DFT results

Q: What does GGA-PBE give for a (110) thin film of ScRu (ca. 9 Å thick)?
A: The vacuum work function is 3.98 eV.